Calculated properties

an isolated pair of neutral C and Ru atoms, lowest electronic state found, classical scattering by the repulsive part of the potential, by centre-of-mass energy
functional: scalar-relativistic r2SCAN
remark: not checked against measurements
momentum-transfer cross section (at 100 eV): 2.30 Å²
momentum-transfer cross section (at 300 eV): 1.43 Å²
momentum-transfer cross section (at 1000 eV): 0.686 Å²
momentum-transfer cross section (at 3000 eV): 0.302 Å²

Ni + Bi system (two neutral atoms in free space), lowest electronic state found, classical scattering, repulsive part of the potential, vs. center-of-mass energy
functional: scalar-relativistic r2SCAN
remark: not checked against measurements
momentum-transfer cross section (at 100 eV): 4.70 Å²
momentum-transfer cross section (at 300 eV): 3.06 Å²
momentum-transfer cross section (at 1000 eV): 1.72 Å²
momentum-transfer cross section (at 3000 eV): 0.953 Å²

Cl + Nb system (two neutral atoms in free space), lowest electronic state found, classical scattering, repulsive part of the potential, vs. center-of-mass energy
functional: scalar-relativistic LDA
remark: not checked against measurements
momentum-transfer cross section (at 100 eV): 3.92 Å²
momentum-transfer cross section (at 300 eV): 2.40 Å²
momentum-transfer cross section (at 1000 eV): 1.20 Å²
momentum-transfer cross section (at 3000 eV): 0.578 Å²

Rb + Ba system (two neutral atoms in free space), lowest electronic state found, classical scattering, repulsive part of the potential, vs. center-of-mass energy
functional: scalar-relativistic r2SCAN
remark: not checked against measurements
momentum-transfer cross section (at 100 eV): 6.09 Å²
momentum-transfer cross section (at 300 eV): 3.61 Å²
momentum-transfer cross section (at 1000 eV): 1.89 Å²
momentum-transfer cross section (at 3000 eV): 0.998 Å²

P + Lu system (two neutral atoms in free space), lowest electronic state found, classical scattering, repulsive part of the potential, vs. center-of-mass energy
functional: scalar-relativistic CCSD(T)
remark: not checked against measurements; less sure, as one determinant describes the pair poorly
momentum-transfer cross section (at 100 eV): 3.96 Å²
momentum-transfer cross section (at 300 eV): 2.44 Å²
momentum-transfer cross section (at 1000 eV): 1.26 Å²

Sr + Rh system (two neutral atoms in free space), lowest electronic state found, classical scattering, repulsive part of the potential, vs. center-of-mass energy
functional: scalar-relativistic r2SCAN
remark: not checked against measurements
momentum-transfer cross section (at 100 eV): 4.53 Å²
momentum-transfer cross section (at 300 eV): 3.00 Å²
momentum-transfer cross section (at 1000 eV): 1.72 Å²
momentum-transfer cross section (at 3000 eV): 0.900 Å²

Ar + W system (two neutral atoms in free space), lowest electronic state found, classical scattering, repulsive part of the potential, vs. center-of-mass energy
functional: scalar-relativistic LDA
remark: not checked against measurements
momentum-transfer cross section (at 100 eV): 4.22 Å²
momentum-transfer cross section (at 300 eV): 2.60 Å²
momentum-transfer cross section (at 1000 eV): 1.40 Å²
momentum-transfer cross section (at 3000 eV): 0.723 Å²

Co + Zr system (two neutral atoms in free space), lowest electronic state found, classical scattering, repulsive part of the potential, vs. center-of-mass energy
functional: scalar-relativistic LDA
remark: not checked against measurements
momentum-transfer cross section (at 100 eV): 3.49 Å²
momentum-transfer cross section (at 300 eV): 2.31 Å²
momentum-transfer cross section (at 1000 eV): 1.35 Å²
momentum-transfer cross section (at 3000 eV): 0.708 Å²

P + Mn system (two neutral atoms in free space), lowest electronic state found, classical scattering, repulsive part of the potential, vs. center-of-mass energy
functional: scalar-relativistic MP2
remark: not checked against measurements
momentum-transfer cross section (at 100 eV): 2.91 Å²
momentum-transfer cross section (at 300 eV): 1.79 Å²
momentum-transfer cross section (at 1000 eV): 0.870 Å²
momentum-transfer cross section (at 3000 eV): 0.395 Å²

Ne + I system (two neutral atoms in free space), lowest electronic state found, classical scattering, repulsive part of the potential, vs. center-of-mass energy
functional: scalar-relativistic ωB97M-V
remark: not checked against measurements
momentum-transfer cross section (at 100 eV): 3.50 Å²
momentum-transfer cross section (at 300 eV): 2.13 Å²
momentum-transfer cross section (at 1000 eV): 1.05 Å²
momentum-transfer cross section (at 3000 eV): 0.489 Å²

Zn + La system (two neutral atoms in free space), lowest electronic state found, classical scattering, repulsive part of the potential, vs. center-of-mass energy
functional: scalar-relativistic ωB97M-V
remark: not checked against measurements
momentum-transfer cross section (at 100 eV): 4.62 Å²
momentum-transfer cross section (at 300 eV): 2.88 Å²
momentum-transfer cross section (at 1000 eV): 1.63 Å²
momentum-transfer cross section (at 3000 eV): 0.863 Å²

B + Zn system (two neutral atoms in free space), lowest electronic state found, classical scattering, repulsive part of the potential, vs. center-of-mass energy
functional: scalar-relativistic LDA
remark: not checked against measurements
momentum-transfer cross section (at 100 eV): 1.89 Å²
momentum-transfer cross section (at 300 eV): 1.04 Å²
momentum-transfer cross section (at 1000 eV): 0.470 Å²
momentum-transfer cross section (at 3000 eV): 0.188 Å²

Br + Ir system (two neutral atoms in free space), lowest electronic state found, classical scattering, repulsive part of the potential, vs. center-of-mass energy
functional: scalar-relativistic LDA
remark: not checked against measurements
momentum-transfer cross section (at 100 eV): 4.75 Å²
momentum-transfer cross section (at 300 eV): 3.17 Å²
momentum-transfer cross section (at 1000 eV): 1.81 Å²
momentum-transfer cross section (at 3000 eV): 1.00 Å²

an isolated pair of neutral S and K atoms, lowest electronic state found, classical scattering by the repulsive part of the potential, by centre-of-mass energy
functional: scalar-relativistic CCSD(T)
remark: not checked against measurements
momentum-transfer cross section (at 100 eV): 3.41 Å²
momentum-transfer cross section (at 300 eV): 1.97 Å²
momentum-transfer cross section (at 1000 eV): 0.850 Å²
momentum-transfer cross section (at 3000 eV): 0.367 Å²

Kr + Zr system (two neutral atoms in free space), lowest electronic state found, classical scattering, repulsive part of the potential, vs. center-of-mass energy
functional: scalar-relativistic PBE0
remark: not checked against measurements
momentum-transfer cross section (at 100 eV): 5.05 Å²
momentum-transfer cross section (at 300 eV): 3.05 Å²
momentum-transfer cross section (at 1000 eV): 1.58 Å²
momentum-transfer cross section (at 3000 eV): 0.827 Å²

Pd + Xe system (two neutral atoms in free space), lowest electronic state found, classical scattering, repulsive part of the potential, vs. center-of-mass energy
functional: scalar-relativistic MP2
remark: not checked against measurements
momentum-transfer cross section (at 100 eV): 5.36 Å²